Computed values

RuCoAl2 (P4mm, tetragonal)
functional: r2SCAN+rVV10
density of states within about 0.4 eV of the Fermi level: 0.516 states/eV per atom

Ca2AgTeO6 (P1, triclinic), O-site F (site 4 of 6), sublattice concentration 1/18
functional: r2SCAN-L
density of states within about 0.4 eV of the Fermi level: 0.308 states/eV per atom

Sr3Cu2O5 (Immm, orthorhombic), O-site F (site 2 of 3), sublattice concentration 1/25
functional: DFT (LDA)
density of states within about 0.4 eV of the Fermi level: 0.201 states/eV per atom

Sc8C3O (R-3m, rhombohedral), neutral C interstitial, supercell size: 48 atoms
functional: DFT-HSE06
density of states within about 0.4 eV of the Fermi level: 0.363 states/eV per atom

Sc4TiN5 (I4/mmm), neutral Sc vacancy (site 1 of 2), 50-atom cell
functional: DFT-PBEsol
density of states within about 0.4 eV of the Fermi level: 0.103 states/eV per atom

HgMoNi2 (P4/mmm)
functional: DFT-r2SCAN
density of states within about 0.4 eV of the Fermi level: 0.734 states/eV per atom
shear modulus (Hill average): 63.30 GPa
Young's modulus (Hill average): 169.7 GPa
elastic constant C11: 297.2 GPa
elastic constant C12: 123.0 GPa
elastic constant C13: 140.2 GPa

MgPd4In3 (I4/mmm, tetragonal), Mg-site Zn, sublattice concentration 1/4
functional: DFT-PBEsol
density of states within about 0.4 eV of the Fermi level: 0.350 states/eV per atom

T′-phase La2CuO4, La-site W, sublattice concentration 1/10
functional: DFT-HSE06
density of states within about 0.4 eV of the Fermi level: 0.064 states/eV per atom

tetragonal SrCuO2
functional: r2SCAN+rVV10
density of states within about 0.4 eV of the Fermi level: 0.175 states/eV per atom

In3Ga3Se8 (R-3m, rhombohedral)
functional: DFT-r2SCAN
density of states within about 0.4 eV of the Fermi level: 0.266 states/eV per atom

B2 RhAl (Pm-3m)
functional: DFT-r2SCAN
density of states within about 0.4 eV of the Fermi level: 0.307 states/eV per atom

SrMgAgAl2 (Imm2, orthorhombic), neutral Sr vacancy, supercell size: 25 atoms
functional: rev-vdW-DF2
density of states within about 0.4 eV of the Fermi level: 0.493 states/eV per atom